Simulation summary

1. an O vacancy with added H near the interface of amorphous Al2O3 on amorphous SiO2, 1.2 Å into the amorphous Al2O3 from interface 2: HSE06 (remark: one site in one model; this method missed its lab check) ε(+1/-1) − E_VBM, a-Al2O3 4.17 eV